Calculated properties

Bi2Te2Se [R3m] by B3PW91 → computed band gap 1.06 eV; vs measured: Bi2Te2Se (R-3m): band gap = 0.3 eV (n-type)
WTeO6 [P4mm] by GGA-PBE → V/N 14.0 Å3/atom